At the r²SCAN level, palmierite-type Ba3Nb2O8 (-1.6% equibiaxial strain in (0001)) (remark: without LO-TO splitting) shows a maximum zone-center phonon frequency (no LO-TO splitting) of 859 cm-1.

According to r²SCAN, Sr2Ni2Ru2Si3Ge [No. 5] has a smallest first-neighbour distance of ruthenium of 2.326 angstrom and a largest Ru–ligand distance in the first coordination shell of 2.417 angstrom.

According to PET-MAD-S 1.6 (machine-learned potential), ordered Ba0.25Ca0.75Sn2 [No. 155] (remark: without LO-TO splitting) has a maximum zone-center phonon frequency (no LO-TO splitting) of 181 cm-1.

According to r²SCAN, NbTaMo4 [Cmm2] has a density of states within about 0.2 eV of the Fermi energy of 0.521 states/eV per atom, a direction-averaged Drude plasma frequency of 7.099 eV and a ρ × λ (directional average) of 8.196 10⁻¹⁶ Ω m².

At the PET-OMat-S (machine-learned potential) level, calcium magnesium telluride (Ca3MgTe4) [No. 215] shows an orientation-averaged phonon thermal conductivity at 300 K of 2.100 W/(m·K) and an isotopically pure lattice thermal conductivity κ_pure at 300 K, averaged over x, y and z of 2.131 W/(m·K).

At the DFT-LDA level, indium gallium aluminum antimonide (InGaAl2Sb4) [No. 111] shows a CBM effective mass of 0.12 m_e.

At the HSE level, rocksalt YN [No. 225] (+0.5% equibiaxial strain in (001)) (remark: without LO-TO splitting) shows a maximum zone-center phonon frequency (no LO-TO splitting) of 220 cm-1.

According to N12-SX, AlBP2 [No. 160] (4.5 GPa) has a calculated band-gap energy of 1.20 eV.